Calculated properties

With r2SCAN, we obtain for Ba<sub>2</sub>HfMoO<sub>6</sub> (P4/mmm, tetragonal) a magnetization M of 0.0 μB/atom.
With r2SCANh, we obtain for SrSiP<sub>2</sub> (I-42d, tetragonal) a magnetization M of 0.0 μB/atom.
With r2SCAN, we obtain for La<sub>3</sub>Mn<sub>2</sub>Fe<sub>2</sub>Si<sub>4</sub> (I-4m2, tetragonal) a magnetization M of 0.2 μB/atom.
Calculations on Rb<sub>2</sub>Pt<sub>6</sub>Hg (P-3m1, trigonal) with r2SCAN yield a magnetization M of 0.0 μB/atom.
With HSE06, we obtain for MgBe2P2 (P-3m1) a magnetization M of 0.0 μB/atom.
With r2SCAN, we obtain for CoNi<sub>2</sub>Sn<sub>4</sub> (C2/m, monoclinic) a magnetization M of 0.0 μB/atom.
With r2SCAN, we obtain for BeCrO<sub>4</sub> (I-4, tetragonal) a magnetization M of 0.0 μB/atom.
With r2SCAN+U, we obtain for VF<sub>2</sub> (P-3m1, trigonal) a magnetization M of 0.0 μB/atom.